Simulation summary

formula & system & functional & remark & electronic energy of the singlet relative to the triplet [eV] \\
\hline
gaseous Co(acac)(CO) & name: (acetylacetonato)(carbonyl)cobalt & B2GP-PLYP-D3(BJ)//ωB97X-D3(BJ) & the singlet is spin-contaminated, so the true gap is probably about twice this & 0.56 \\
gaseous CoCp(C2Me2) & name: (2-butyne)(cyclopentadienyl)cobalt & ωB97M-V//ωB97X-D3(BJ) & the singlet is spin-contaminated, so the true gap may differ much; a ground state's spin is unsure & 0.28 \\
gaseous CoCp(vtms) & name: (cyclopentadienyl)(vinyltrimethylsilane)cobalt & B2GP-PLYP-D3(BJ)//ωB97X-D3(BJ) & the singlet is spin-contaminated, so the true gap is probably about twice this; spin-contaminated & 0.35 \\
gaseous Mo(NCMe)2 & name: bis(acetonitrile)molybdenum & B2GP-PLYP-D3(BJ)//ωB97X-D3(BJ) & the singlet is spin-contaminated, so the true gap is probably about twice this & 0.26 \\